Computed values

When neutral Ti_Sn in AlMo2SnTi4 in R-3m (32 atoms/cell) is calculated with WC, the density of states within about 0.4 eV of the Fermi energy is 0.850 states/eV per atom.

When Ag substituting for Pt in PtNiSi2 in P4mm (1 in 8) is calculated with SCAN, the density of states within about 0.4 eV of the Fermi energy is 0.310 states/eV per atom.

When C substituting for N (next to 6 Hf) in Hf3ZrN4 in Pm-3m (12.5% C) is calculated with optB88-vdW, the density of states within about 0.4 eV of the Fermi energy is 0.295 states/eV per atom.

When N4PSc5 in R-3m is calculated with DFT-PBE, the density of states within about 0.4 eV of the Fermi energy is 0.173 states/eV per atom.